Q: What does PBE0-D3(BJ) give for gaseous ZrF(OH)3?
A: The dipole moment is 3.18 D, the HOMO energy is -9.07 eV, the calculated HOMO-LUMO gap is 8.53 eV, the zero-point energy is 101.0 kJ/mol, the standard entropy at 298 K is 386 J/(mol K) and the harmonic wavenumber of the strongest infrared band is 4015 cm-1.

Q: What does PBE0-D3(BJ) give for gaseous GaEt2?
A: The dipole moment is 0.78 D, the HOMO energy is -4.82 eV, the calculated HOMO-LUMO gap is 2.89 eV, the zero-point energy is 335.5 kJ/mol, the standard entropy at 298 K is 376 J/(mol K) and the harmonic wavenumber of the strongest infrared band is 3033 cm-1.

Task: estimate the scalar-relativistic r²SCAN result for an isolated pair of neutral K and Pd atoms (lowest electronic state found, positive if the Pd end is positive).
Answer: dipole moment (0.6 Å apart) -2.30 D, dipole moment (0.7 Å apart) -1.31 D, dipole moment (0.8 Å apart) -0.51 D, dipole moment (0.9 Å apart) -0.51 D, dipole moment (1 Å apart) -0.88 D and dipole moment (1.1 Å apart) -1.54 D

Task: estimate the PBE0-D3(BJ) result for gaseous SeClI.
Answer: dipole moment 0.91 D, HOMO energy -6.79 eV, calculated HOMO-LUMO gap 3.69 eV, zero-point energy 4.7 kJ/mol, standard entropy at 298 K 319 J/(mol K) and harmonic wavenumber of the strongest infrared band 415 cm-1